First-principles data

magnesium oxide in Fm-3m, cubic | a calculation of effective masses (r2SCAN on HSE06's structure, without spin-orbit coupling) (remark: or more) | CB to CB+1 separation ΔE at the CBM k-point: 5.00 eV | closest approach in energy of the next band to the lowest conduction band in the vicinity of the CBM: 5.00 eV
ordered Ga0.5Al0.5Sb in P-4m2, tetragonal | r²SCAN | CB to CB+1 separation ΔE at the CBM k-point: 0.92 eV | minimum splitting between the top two valence bands near the VBM: 0.00 eV | lowest hole effective mass in any crystal direction: 0.34 m_0 | hole effective mass in the heaviest direction: 0.34 m_0 | depth of the highest opposite-spin valence state below the valence band maximum: 0.00 eV | splitting between the top two valence bands at the VBM: 0.00 eV
Ga7Te10 in R32, rhombohedral | r²SCAN | CB to CB+1 separation ΔE at the CBM k-point: 0.10 eV | minimum splitting between the top two valence bands near the VBM: 0.05 eV | lowest hole effective mass in any crystal direction: 2.16 m_0 | hole effective mass in the heaviest direction: 4.93 m_0 | depth of the highest opposite-spin valence state below the valence band maximum: 0.00 eV | splitting between the top two valence bands at the VBM: 0.30 eV
MoO12Se3Y2 in P-1, triclinic | r2SCAN+rVV10 | CB to CB+1 separation ΔE at the CBM k-point: 0.11 eV | minimum splitting between the top two valence bands near the VBM: 0.04 eV | lowest hole effective mass in any crystal direction: 3.11 m_0 | hole effective mass in the heaviest direction: 8.02 m_0 | depth of the highest opposite-spin valence state below the valence band maximum: 0.00 eV | splitting between the top two valence bands at the VBM: 0.15 eV
O4SnTi in Cmmm, orthorhombic | r2SCAN+rVV10 | CB to CB+1 separation ΔE at the CBM k-point: 1.17 eV | minimum splitting between the top two valence bands near the VBM: 0.54 eV | lowest hole effective mass in any crystal direction: 1.54 m_0 | hole effective mass in the heaviest direction: 2.07 m_0 | depth of the highest opposite-spin valence state below the valence band maximum: 0.00 eV | splitting between the top two valence bands at the VBM: 0.70 eV
Al2MgS2Se2 in R-3m, rhombohedral | r2SCAN+rVV10 | CB to CB+1 separation ΔE at the CBM k-point: 0.13 eV | minimum splitting between the top two valence bands near the VBM: 0.00 eV | lowest hole effective mass in any crystal direction: 1.89 m_0 | depth of the highest opposite-spin valence state below the valence band maximum: 0.00 eV | splitting between the top two valence bands at the VBM: 0.00 eV
cubic barium stannate in Pm-3m, cubic | r²SCAN | CB to CB+1 separation ΔE at the CBM k-point: 3.98 eV | minimum splitting between the top two valence bands near the VBM: 0.00 eV | lowest hole effective mass in any crystal direction: 1.94 m_0 | hole effective mass in the heaviest direction: 1.94 m_0 | depth of the highest opposite-spin valence state below the valence band maximum: 0.00 eV | splitting between the top two valence bands at the VBM: 0.00 eV
N3PTi in C2/c, monoclinic | r²SCAN | CB to CB+1 separation ΔE at the CBM k-point: 0.75 eV | minimum splitting between the top two valence bands near the VBM: 0.00 eV | lowest hole effective mass in any crystal direction: 0.73 m_0 | hole effective mass in the heaviest direction: 1.84 m_0 | depth of the highest opposite-spin valence state below the valence band maximum: 0.00 eV | splitting between the top two valence bands at the VBM: 0.02 eV
Al5O12Sc3 in Ia-3d, cubic | r²SCAN | CB to CB+1 separation ΔE at the CBM k-point: 0.20 eV | minimum splitting between the top two valence bands near the VBM: 0.00 eV | lowest hole effective mass in any crystal direction: 4.11 m_0 | hole effective mass in the heaviest direction: 4.11 m_0 | depth of the highest opposite-spin valence state below the valence band maximum: 0.00 eV | splitting between the top two valence bands at the VBM: 0.00 eV
Sc2SrTe4 in Pnma, orthorhombic | r2SCAN+rVV10 | CB to CB+1 separation ΔE at the CBM k-point: 0.38 eV | minimum splitting between the top two valence bands near the VBM: 0.11 eV | lowest hole effective mass in any crystal direction: 0.22 m_0 | hole effective mass in the heaviest direction: 1.47 m_0 | depth of the highest opposite-spin valence state below the valence band maximum: 0.00 eV | splitting between the top two valence bands at the VBM: 0.19 eV
potassium stannate in Pnma, orthorhombic | r²SCAN | CB to CB+1 separation ΔE at the CBM k-point: 1.22 eV | minimum splitting between the top two valence bands near the VBM: 0.00 eV | lowest hole effective mass in any crystal direction: 3.71 m_0 | depth of the highest opposite-spin valence state below the valence band maximum: 0.00 eV | splitting between the top two valence bands at the VBM: 0.03 eV
O5Si2Sr in C2/c, monoclinic | r²SCAN | CB to CB+1 separation ΔE at the CBM k-point: 1.28 eV | minimum splitting between the top two valence bands near the VBM: 0.00 eV | lowest hole effective mass in any crystal direction: 3.47 m_0 | hole effective mass in the heaviest direction: 7.81 m_0 | depth of the highest opposite-spin valence state below the valence band maximum: 0.00 eV | splitting between the top two valence bands at the VBM: 0.15 eV
AlRbS3 in Cc, monoclinic | r²SCAN | CB to CB+1 separation ΔE at the CBM k-point: 0.31 eV | minimum splitting between the top two valence bands near the VBM: 0.25 eV | lowest hole effective mass in any crystal direction: 1.83 m_0 | hole effective mass in the heaviest direction: 3.05 m_0 | depth of the highest opposite-spin valence state below the valence band maximum: 0.00 eV | splitting between the top two valence bands at the VBM: 0.43 eV
rutile tin dioxide in P42/mnm, tetragonal | r²SCAN (remark: or more) | CB to CB+1 separation ΔE at the CBM k-point: 5.00 eV
Ag2SSe2Sn in Cmc21, orthorhombic | r2SCAN+rVV10 | CB to CB+1 separation ΔE at the CBM k-point: 1.22 eV | minimum splitting between the top two valence bands near the VBM: 0.02 eV | lowest hole effective mass in any crystal direction: 1.20 m_0 | hole effective mass in the heaviest direction: 2.33 m_0 | depth of the highest opposite-spin valence state below the valence band maximum: 0.00 eV | splitting between the top two valence bands at the VBM: 0.23 eV
O8Sn3Sr2 in P63mc, hexagonal | r²SCAN | CB to CB+1 separation ΔE at the CBM k-point: 1.14 eV | minimum splitting between the top two valence bands near the VBM: 0.00 eV | lowest hole effective mass in any crystal direction: 6.72 m_0 | hole effective mass in the heaviest direction: 15.99 m_0 | depth of the highest opposite-spin valence state below the valence band maximum: 0.00 eV | splitting between the top two valence bands at the VBM: 0.06 eV